According to LAK with a full core hole on r2SCAN geometries, an O atom (neighbours Zn at 1.84 Å (which has 3 O), Zn at 1.92 Å (4 O), Zn at 2.01 Å (4 O), Zn at 2.12 Å (5 O); 2.83 Å from the defect) at an O vacancy (charge +2; the missing O was bonded to 2 In and 1 Zn; nearest metals In at 2.3 Å, Zn at 2.3 Å, In at 2.7 Å, Zn at 2.8 Å and Zn at 2.9 Å) in amorphous indium zinc oxide with an atomic In:Zn ratio of 1:3 (1 eV smearing, energy calibration from the experimental ZnO peak position) (remark: such values missed their lab check; a learned potential made the glass) has an oxygen K-edge XAS onset (0.25 Mb cross-section threshold) of 531.49 eV, an O K-edge XAS centroid (528–548 eV) of 538.57 eV, a position of the 1st of 4 absorption peaks at the O K edge of 534.6 eV, an O K-edge photoabsorption peak location (no. 2 of 4) of 537.0 eV, an O K-edge XAS peak energy E<sub>peak</sub> (3rd of 4) of 538.7 eV and a 4th peak energy in O K-XANES (of 4 peaks) of 541.8 eV.